First-principles data

We ran DFT (r2SCAN) on Mg8VO9 (I4/mmm) and found that its magnetization M is 0.00 Bohr magnetons per atom.
We ran DFT (r2SCAN) on Re$_4$MnAlB$_2$ (P$\bar{6}$m2, No. 187) and found that its magnetization M is 0.00 Bohr magnetons per atom.
We ran DFT (r2SCAN) on NaCa3Mn4Te8 (P-3m1) (remark: the magnetic order is undecided) and found that its magnetization M is 0.00 Bohr magnetons per atom.
We ran r²SCAN+rVV10 on YGaMoO$_6$ (Pna2$_1$, No. 33) and found that its magnetization M is 0.00 Bohr magnetons per atom.
When ScZrO$_2$ (R$\bar{3}$m, No. 166) is calculated with DFT (r2SCAN), the magnetization M is 0.00 Bohr magnetons per atom.
In experiments on Fe2O3 (phase not stated), the saturation moment per atom is 0.48 μB (saturation moment at 0 K, printed per Fe atom, ferromagnetic form). When Fe2O3 (P63/mmc) is calculated with r²SCAN+U, the magnetization M is 0.00 Bohr magnetons per atom.
We ran DFT (r2SCAN) on NiPd5P (P4/mmm) and found that its magnetization M is 0.00 Bohr magnetons per atom.
We ran DFT (r2SCAN) on Zr$_6$MnBi$_2$ (P$\bar{6}$2m, No. 189) and found that its magnetization M is 0.00 Bohr magnetons per atom.
When Sr3RuO5 (Pnma) is calculated with DFT (r2SCAN), the magnetization M is 0.00 Bohr magnetons per atom.
We ran DFT (r2SCAN) on SrCa$_4$Si$_2$ (I$\bar{4}$m2, No. 119) (remark: the magnetic order is undecided) and found that its magnetization M is 0.04 Bohr magnetons per atom.
When W$_7$Si$_3$ (P4/nmm, No. 129) is calculated with DFT (r2SCAN), the magnetization M is 0.00 Bohr magnetons per atom.
We ran r²SCAN+U on inverse spinel NiAl$_2$O$_4$ (Imma, No. 74) and found that its magnetization M is 0.00 Bohr magnetons per atom.
We ran DFT (r2SCAN) on Ir$_2$Si$_3$ (P2$_1$/c, No. 14) and found that its magnetization M is 0.00 Bohr magnetons per atom.
We ran DFT (r2SCAN) on MoCu$_3$ (P$\bar{1}$, No. 2) and found that its magnetization M is 0.00 Bohr magnetons per atom.
When FeCoNi2Ge2 (P-3m1) is calculated with DFT (r2SCAN), the magnetization M is 0.00 Bohr magnetons per atom.
When AgCuPtS$_2$ (P2, No. 3) is calculated with r²SCAN+rVV10, the magnetization M is 0.00 Bohr magnetons per atom.
When Mn$_2$WGa (Fm$\bar{3}$m, No. 225) is calculated with r²SCAN+rVV10, the magnetization M is 1.31 Bohr magnetons per atom.
When Li$_3$Cd$_8$VS$_{12}$ (P$\bar{4}$, No. 81) is calculated with DFT (r2SCAN), the magnetization M is 0.00 Bohr magnetons per atom.
We ran DFT (r2SCAN) on NiAl$_3$O$_6$ (P1, No. 1) (remark: the magnetic order is undecided) and found that its magnetization M is 0.10 Bohr magnetons per atom.
We ran r²SCAN+rVV10 on YPtTiTe5 (P-3m1) (remark: the magnetic order is undecided) and found that its magnetization M is 0.01 Bohr magnetons per atom.
We ran DFT (r2SCAN) on K4Sr4TiNb4Tc3O24 (P-43m) (remark: the magnetic order is undecided) and found that its magnetization M is 0.07 Bohr magnetons per atom.
When Au$_2$RuO$_6$ (P$\bar{1}$, No. 2) is calculated with r²SCAN+U, the magnetization M is 0.00 Bohr magnetons per atom.
We ran DFT (r2SCAN) on LiCaNb$_3$O$_6$ (P$\bar{6}$c2, No. 188) and found that its magnetization M is 0.00 Bohr magnetons per atom.
When SrMn$_2$P$_2$ (I4/mmm, No. 139) is calculated with r²SCAN+rVV10, the magnetization M is 0.00 Bohr magnetons per atom.